Calculated properties

## GeSi3 (P-4m2), (100) surface, 9.7 Å film, hydrogen-capped
HSEsol results
theoretical bandgap energy: 1.61 eV

## Pt₅CuP (P4/mmm, tetragonal), neutral antisite copper on the platinum sublattice (11-fold site), 28-site supercell, all Δμ = 0 relative to the elemental phases
HSE06 results
remark: doubtful: it includes the strain energy of another functional's geometry
defect formation enthalpy ΔHf: 0.04 eV

## RhBi₂ (P2₁/c, monoclinic), (0 1 0)-oriented surface, 6.8 Å thick layer
HSE06 results
valence band maximum below the vacuum level: 4.22 eV

## IrCoCuAl, (110) film, thickness ≈ 8 Å, Ga substituted for the outermost Al
HSE03 results
theoretical bandgap energy: 0.00 eV

## Au₃Cu (P6₃/mmc, hexagonal), (10-11)-oriented surface, 10.1 Å thick layer
r2SCAN+SOC results
near-Fermi-level density of states (DOS, window half-width ≈ 0.2 eV): 0.277 states/eV per atom

## FeIr₂Rh (I-4m2, tetragonal), (1 0 0)-oriented surface, 5.6 Å thick layer
r2SCAN results
γ_surf: 2.82 J/m2

## orthorhombic MgSiN2 (Pna21), Sb substituting for Mg, 1 in 8
r2SCAN results
substitutional energy: 6.87 eV

## MgZr₂N₃ (Pnma, orthorhombic), (0 0 1)-oriented surface, 9.5 Å thick layer
r2SCAN results
near-Fermi-level density of states (DOS, window half-width ≈ 0.2 eV): 0.260 states/eV per atom

## CoPt₄ (R-3m, rhombohedral)
r2SCAN results
polycrystalline transverse sound velocity: 1.998 km s⁻¹
Debye temperature ΘD from the average sound velocity: 274.1 K

## Ti₂NbWCu₂ (P4mm, tetragonal)
r2SCAN+D3(BJ) results
near-Fermi-level density of states (DOS, window half-width ≈ 0.4 eV): 0.714 states/eV per atom
ΔH_mix relative to TiWCu (P4/nmm) and TiNbCu (P4/nmm): 6.194 meV atom⁻¹

## Zr₂Pt₂Ga (C2/c, monoclinic), (1 0 0)-oriented surface, 13.3 Å thick layer
r2SCAN+SOC results
remark: doubtful: it includes the strain energy of another functional's geometry
γ_surf: 1.97 J/m2

## Ga6Ge5 (R-3c), neutral Ga interstitial, 44-atom cell, Ga-rich
HSE06 results
remark: doubtful: it includes the strain energy of another functional's geometry
defect formation enthalpy ΔHf: 2.22 eV

## Ti₅GeSb₂ (I4/mcm, tetragonal)
PBEsol results
compression modulus: 133 GPa

## SnSSe (P6₃mc, hexagonal), sheet, 2-layer-thick film
rev-vdW-DF2 results
average electron effective mass: 0.34 m0

## HfV8Mo3 (P3m1), Mn substituting for V (site 4 of 4), 1 in 24
r2SCAN results
unit cell dimension a: 4.995 Å
lattice parameter c: 8.071 Å
mean distance between the dopant and its 12 nearest neighbours: 2.684 Å
atomic volume change ΔΩ/Ω0: -0.534 %

## AuGaTe₃ (P-1, triclinic), (0 1 0)-oriented surface, 12.8 Å thick layer
mBEEF results
valence band maximum below the vacuum level: 4.89 eV